DFT results

CsMo3Te3 in P63/m, (0001) surface, 11.4 Å film
functional: MS-PBEl
remark: doubtful: it includes the strain energy of another functional's geometry
surface formation energy: 0.59 J m-2

Fe4Co in P-3m1
functional: DFT (PBEsol)
ΔHf: 0.01 eV/atom

TiNb2Ru3 in P-3m1
functional: PET-OMAD-S (machine-learned potential)
Hill-averaged shear modulus GH: 52.98 GPa
Young's modulus (Voigt–Reuss–Hill average): 147.6 GPa
elastic constant C11: 310.8 GPa
elastic constant C12: 194.6 GPa
elastic constant C13: 183.5 GPa
elastic constant C33: 324.9 GPa

CsBeF3 in P212121, (001) surface, 12.9 Å film
functional: DFT-LDA
remark: doubtful: it includes the strain energy of another functional's geometry
surface formation energy: 0.17 J m-2